Computed values

GGA-PBEsol run on rhombohedral Ga4InN5 in R-3m, with the lattice vectors of Sc4InN5 finished: DOS within ~0.2 eV of E_F = 0.201 states/eV per atom
GGA-PBEsol run on orthorhombic Si2WZr in Pmmm (remark: doubtful: the k-mesh, or the interpolation on it, may be too coarse) finished: DOS within ~0.2 eV of E_F = 0.553 states/eV per atom
GGA-PBE run on monoclinic Ge3IrPd3Pt2 in Pm, (010) plane strained biaxially by +1.5% finished: DOS within ~0.2 eV of E_F = 0.349 states/eV per atom
GGA-PBEsol run on orthorhombic Ag3Co2CuSn2 in Amm2, +3% strain applied along the [100] axis finished: DOS within ~0.2 eV of E_F = 0.756 states/eV per atom, electron spin polarization in an energy window around E_F = -47.92 %, maximum atom-resolved spin moment = 1.280 μB, strain energy = 5.336 meV atom⁻¹, σ_uniaxial (tensile > 0) = 3.677 GPa